Calculated properties

crystal & space group & case & method & result \\
\hline
Zn$_3$S$_2$Te & P3m1 & -2% isotropic strain within the (0001) plane & DFT-LDA & lattice constant a 3.840 Å; lattice constant c 9.746 Å; density 5.175 g/cm³; mean distance to the nearest neighbour 2.329 Å; shortest distance from Te to its first shell of neighbours 2.499 Å; longest distance from Te to its first shell of neighbours 2.586 Å \\
GaInPAs & Cm & -1.5% isotropic strain within the (001) plane & DFT (PBE) & lattice constant a 13.49 Å; lattice constant b 4.064 Å; lattice constant c 7.249 Å; density 4.917 g/cm³; mean distance to the nearest neighbour 2.456 Å; shortest distance from As to its first shell of neighbours 2.451 Å \\